First-principles data

Q: What does r²SCAN give for interfacial H in the Mo(110)/N-TiN(111) coincidence interface (N-terminated TiN) (most favorable segregation site, 1 solute per 0.98 nm², supercell with 14:13 surface cells, rotation angle 0.8°, in-plane strains in TiN of 0.2% and -2.7%) (remark: an idealized interface, with no sites tried inside the TiN)?
A: The shortest H-Mo distance from the solute is 1.99 Å, the Bader charge of the H solute is -0.53 e and the Voronoi volume of the H solute is 9.0 Å³.

Q: What does LC-ωPBE-D3(BJ)/SMD//B3LYP-D4 give for hydrolytic cleavage of the silicon–oxygen bond of the SiO2 model compound SiF3-OSiH3 facilitated by aqueous HF (associative pathway, 3 additional explicit waters, etchant concentration 1 mol/L) (remark: this method missed its lab check; in ωB97M-V/SMD it lies below a neighboring minimum, so is no barrier from that side)?
A: The Gibbs energy of the third transition state relative to the separated reactants (2 H transfers, 25 °C) is 28.8 kJ/mol.

Q: What does rev-vdW-DF2//r2SCAN+rVV10 give for the reaction HfCp(NMe2)3 → Hf(C5H5)(NMe2)2* + NMe2* (HfCp(NMe2)3 = (cyclopentadienyl)tris(dimethylamido)hafnium) at a full inhibitor layer of acetylacetone (enol) (bound by Hacac → C5H7O2* + ½ H2; 2.7 per nm²) on bare W(110) surface (1.48 nm² periodic slab model) (remark: not checked against measurements; from a constrained structure, not a true saddle)?
A: The transition-state energy (relative to the separated reactants) is 5.53 eV, the activation barrier (from the adsorbed state) is 6.22 eV and the shift of the transition-state energy by the inhibitor (inhibited less uninhibited surface, each at its best site) is 7.91 eV.

Q: What does B2GP-PLYP-D3(BJ)//ωB97X-D3(BJ) give for gaseous Nb(SH) (name: (sulfanyl)niobium) (remark: the triplet is spin-contaminated, so the true gap may differ much)?
A: The electronic energy of the triplet relative to the quintet is 0.53 eV.

Q: What does LAK on r2SCAN geometries give for a Ga atom (bonded to 4 O; 3.60 Å from the defect) at an O vacancy holding one H (charge -1; as H on metal; the missing O was bonded to 1 In and 2 Ga; nearest metals Ga at 1.6 Å, In at 1.6 Å, Ga at 2.2 Å, In at 3.1 Å and Ga at 3.6 Å) in amorphous InGaZnO4 (cooled at 3 K/ps) (remark: such values missed their lab check; a learned potential made the glass; metals trap two of the electrons, and in HSE06 such forms are almost never as stable as charge +1)?
A: The quadrupole coupling C_Q of ⁷¹Ga is 10.7 MHz.

Task: estimate the HISS result for an O vacancy near the interface of amorphous ZrO2 on amorphous Al2O3 (4.1 Å into the amorphous ZrO2 from interface 2, at a site bonded to 3 Zr, Fermi level at the VBM of amorphous ZrO2, against O2 molecules) (remark: one site in one model; not converged with the cell's size; not checked against measurements).
Answer: formation energy (charge +1) 1.27 eV and formation energy (charge 0) 6.24 eV

Task: estimate the HSE06 on r2SCAN+rVV10 geometries result for a free-standing (112) film of 6 cation layers cut from anatase (I41/amd) TiO2 (with 1 NH3 taken up on each face per 29 Å² cell) (remark: not checked against measurements; sensitive to the arrangement of H).
Answer: magnitude of the difference between its faces' vacuum levels 0.01 eV and change in ionisation energy from the bare film (from the bulk band edge, mean of both faces) -1.94 eV

Task: estimate the r²SCAN result for interstitial zinc (Zn_i) in zinc-blende AlAs (space group #216).
Answer: Bader charge of the Zn atom (defect charge +2) 0.62 e and Bader charge of the Zn atom (defect charge 0) -0.29 e

Q: What does ωB97M-V//ωB97X-D3(BJ) give for the gas-phase dissociation V(NMe2)3 → V(NMe2)2 + NMe2 (remark: not checked against measurements)?
A: The bond dissociation energy at 0 K is 3.04 eV.

Q: What does r²SCAN give for substitutional fluorine on the carbon site complexed with substitutional boron on the silicon site (F_C–B_Si) in 4H-CSi (space group #186) (4H polytype, charge +2, Cs symmetry, local vibrational mode: the 2nd highest of 2, mostly of atoms other than the defect's B and F, in a phonon gap)?
A: The share of the mode's kinetic energy (on the defect's B) is 0.03.

Q: What does GGA-PBEsol give for B2 MgAg (space group Pm-3m) (remark: not checked against measurements)?
A: The ballistic conductance per area (across the (001) plane) is 0.806 ×10¹⁵ S/m², the ballistic conductance per area (across the (110) plane) is 0.814 ×10¹⁵ S/m², the ballistic conductance per area (across the (111) plane) is 0.864 ×10¹⁵ S/m² and the ballistic conductance per area (mean over all planes) is 0.826 ×10¹⁵ S/m².

Task: estimate the ωB97X-D3(BJ) result for the ScCl2 + SiCl4 abstraction channel of the gas-phase ScCl3 + SiCl3 reaction.
Answer: reaction entropy at 298 K and 1 bar -30.5 J/(mol K) and zero-point contribution to the reaction enthalpy 1.7 kJ/mol

Task: estimate the r2SCAN+rVV10 result for one CO molecule in hydrogenated silicon nitride glass (SiN:H, H atomic fraction 20%) represented by Si44N62H26 (TS, bottleneck of a single cell, ring of 9 Si + 9 N, center 1.26 Å from nearest unperturbed host atom, min. contact O–H 2.07 Å) (remark: the glass is a bond-switching model; for the intact gas, which may also react with the glass).
Answer: Bader charge of the molecule -0.18 e, bond length in the molecule 1.158 Å, largest displacement of an atom of the glass 1.11 Å and strain energy of the glass 0.61 eV

Task: estimate the LAK on r2SCAN geometries result for an O vacancy (charge +1; the missing O was bonded to 1 In and 2 Ga; nearest metals Ga at 1.6 Å, Ga at 2.0 Å, In at 2.5 Å, Zn at 3.4 Å and Zn at 3.5 Å) in amorphous oxide with a metal composition of In:Ga:Zn = 2:1:2 (remark: not checked against measurements; a learned potential made the glass; the structure isn't a minimum in HSE06; it may ionize in a larger cell; this form is never the stable one in HSE06).
Answer: standard deviation of the whole ESR pattern from In, Ga and H hyperfine splittings 116.7 mT, standard deviation of the whole ESR pattern from In, Ga and H hyperfine splittings (without the nucleus that adds most) 11.1 mT and participation ratio of the spin (as a share of a cell of about 160 atoms) 0.029

Q: What does ωB97M-V//ωB97X-D3(BJ) give for the gas-phase dissociation PH2(OEt) → PH2 + OEt (remark: not checked against measurements; a structure keeps a stray imaginary mode)?
A: The bond dissociation energy at 0 K is 3.37 eV.

Task: estimate the HSE06 result for substitutional tin on the zinc site (Sn_Zn) in wurtzite OZn (charge +1, spin 1/2, about C3v symmetry, nucleus: Zn with 4 O at 1.94 to 2.05 Å, 3.29 Å from the atom with the most spin, mean of 3 alike) (remark: probably depends on the cell's size; the isotropic part lacks core polarization).
Answer: principal ⁶⁷Zn hyperfine value (smallest in size) 15.7 MHz, principal ⁶⁷Zn hyperfine value (middle in size) 15.8 MHz and principal ⁶⁷Zn hyperfine value (largest in size) 16.6 MHz

Task: estimate the RPBE//r2SCAN+rVV10 result for the reaction HfH* + 3 Cl* → Hf vacancy + HfHCl3(g) at a top Hf atom (originally bonded to 4 O and 3 Cl) on chlorinated (-111) facet of m-HfO2 carrying 9.2 Cl per square nanometre (in-plane supercell area: 1.31 nm2) (remark: not checked against measurements; includes the strain of a crowded layer; may include a rearrangement of the surface).
Answer: desorption energy of the etch product -0.71 eV

Task: estimate the r²SCAN result for a 3C-SiC crystal (F-43m) with 1.5×10²¹ phosphorus atoms per cubic centimeter incorporated on 3.12% of its silicon sites (periodic dopants in the neutral charge state, lattice vectors of the r2SCAN-relaxed undoped host, spin-orbit effects omitted) (remark: not checked against measurements).
Answer: shift of the valence band edge on doping (aligned at the host's cores) -0.053 eV, spectral weight kept by the valence band edge 99 %, share of the valence band edge on P 0.8 %, shift of the conduction band edge on doping (aligned at the host's cores) -0.061 eV, spectral weight kept by the conduction band edge 99 % and share of the conduction band edge on P 4.4 %

Q: What does RPBE//rev-vdW-DF2 give for nitrogen adatom on the (111) face of NiSi with both nickel and silicon in the terminating layer (remark: the same calculation in rev-vdW-DF2 missed its lab check)?
A: The formation energy (against NH3(g) and H2(g)) is 0.52 eV.

Q: What does r²SCAN give for a Zn atom (bonded to 3 O; to 4 O without the defect; 1.94 Å from the defect) at an O vacancy (charge 0; the missing O was bonded to 4 Zn; nearest metals Zn at 1.7 Å, Zn at 1.9 Å, Zn at 1.9 Å, Zn at 3.0 Å and In at 3.4 Å) in amorphous oxide with a metal composition of In:Ga:Zn = 1:1:4 (remark: not checked against measurements; a learned potential made the glass; with the core hole its sign may differ)?
A: The initial-state Zn 1s binding-energy shift (relative to its element's mean in the defect-free film) is 0.58 eV and the initial-state Zn 1s binding-energy shift (relative to the same atom without the defect) is 0.64 eV.

Q: What does HSE06 on r2SCAN+rVV10 geometries give for perovskite SrTiO3 with 1 Al for Ti and 1 Ta for Ti in 4 formula units (lowest arrangement found, stress-free, space group P4/m) (remark: not checked against measurements)?
A: The calculated band gap is 3.26 eV.

Q: What does HSE06 give for H interstitial inside the layer of free-standing monolayer 2H-MoS2 (remark: depends on the cell's size; the same atoms are lower as another defect; such values missed their lab check)?
A: The transition level above valence band (0/-1) is 2.36 eV, the transition level below conduction band (0/-1) is -0.14 eV and the transition level relative to the vacuum level (0/-1) is -4.01 eV.

Task: estimate the rev-vdW-DF2//r2SCAN+rVV10 result for the reaction Si (second layer) + Ge (top layer) → Si (top layer) + Ge (second layer) (direct exchange between the top two layers; the two bonded atoms swap places directly, with no adatom or vacancy to help) on clean Si(001)-2×1 whose outermost atomic layer is Ge (2.36 nm² simulation cell) (remark: not checked against measurements).
Answer: reaction energy 0.37 eV and reaction energy (to the product, at the best site found) 0.20 eV

Task: estimate the ωB97M-V//r2SCAN+rVV10 result for the etch reaction HfF4(s) + 2 HCOOH(g) → HfF2(HCOO)2(g) + 2 HF(g) of bulk crystalline HfF4 (space group C2/c) (remark: only r2SCAN+rVV10 has a lab check's verdict).
Answer: overall reaction energy per atom removed 2.99 eV